First-principles data

DFT-r2SCAN predicts that YWB4(211) (Pbam) (outermost layer YWB4, subsurface YWB4) has a mean of the two principal surface stresses (tension positive) of 2.3 N/m. DFT-r2SCAN predicts that the (101) surface of AgZn2GaS4 (I-42m) (ending in half a plane of Ag over S) has a mean of the two principal surface stresses (tension positive) of -0.2 N/m. r²SCAN+rVV10 gives Y5Fe2Te2(021) (Cmcm) (outermost layer Y, subsurface Y and YTe) a mean of the two principal surface stresses (tension positive) of 0.8 N/m. r²SCAN+rVV10 gives Cd3TeS2(010) (Fdd2) (outermost layer S, subsurface Cd2Te) a mean of the two principal surface stresses (tension positive) of 0.4 N/m.